crystal  space group  case  functional  remark  result
LiH  Fm-3m  -1.5% uniaxial strain along [110]  LDA  -  energy relative to the unstrained cell 0.610 meV/atom; uniaxial stress, positive in tension -1.735 GPa
trigonal Mg2Zn2S3Se  P3m1, No. 156  +0.8% isotropic strain within the (10-10) plane  MACE-MPA-0 (machine-learned potential)  -  energy relative to the unstrained cell 0.884 meV/atom; mean in-plane stress, positive in tension 0.772 GPa
YScTa2O8  C2  +1.5% biaxial strain in the (001) plane  MACE-MPA-0 (machine-learned potential)  -  energy relative to the unstrained cell 3.392 meV/atom; mean in-plane stress, positive in tension 2.897 GPa
tetragonal LuSi2NbO8  I-4m2, No. 119  ε_biax = +3% in the (001) plane, all other strains zero  GGA-PBE  -  energy relative to the unstrained cell 22.92 meV/atom; mean in-plane stress, positive in tension 9.946 GPa
gallium nitride (GaN)  -  ε_biax = +1% in the (0001) plane, all other strains zero  PET-MAD-S 1.6+D3(BJ) (machine-learned potential)  -  energy relative to the unstrained cell 3.309 meV/atom; mean in-plane stress, positive in tension 4.613 GPa
LuNaSSe  I41md  +1.5% uniaxial strain along [110], other dimensions held  PET-MAD-S 1.6 (machine-learned potential)  -  energy relative to the unstrained cell 1.845 meV/atom; uniaxial stress, positive in tension 1.714 GPa
orthorhombic Zr2Ti2NbN5  Immm, No. 71  +1.5% isotropic strain within the (100) plane  vdW-DF-cx  doubtful  energy relative to the unstrained cell 7.718 meV/atom
TiV2NbSi8  Pmm2  -2% biaxial strain in the (001) plane  PET-OMat-S (machine-learned potential)  -  energy relative to the unstrained cell 11.84 meV/atom; mean in-plane stress, positive in tension -6.982 GPa